[r2SCAN] Hf2SnBaO6 (P4/mmm): CBM effective mass = 0.82 mₑ
[LDA] Al2GaPAs2 (P3m1), uniaxial strain ∥ [0001]: +0.75%: CBM effective mass = 0.08 mₑ
[r2SCAN] MgGeO2 (P4/nmm): CBM effective mass = 0.52 mₑ
[r2SCAN+rVV10] GaB3N2P2 (P3m1): CBM effective mass = 0.35 mₑ
[PBEsol] ordered Sn0.25Si0.75C (Amm2), uniaxial strain ∥ [100]: +1.6%, transverse dimensions constant: CBM effective mass = 0.29 mₑ
[PBE] Cu2BiSbS4 (P21/m), -2.4% uniaxial strain along [010]: CBM effective mass = 0.48 mₑ
[optB88-vdW] AuIrRb4C4 (P-3m1): CBM effective mass = 0.26 mₑ
[PBE] ordered Ga0.75Al0.25P0.75As0.25 (Cm), +3% (010) biaxial strain, out-of-plane dimension fixed: CBM effective mass = 0.07 mₑ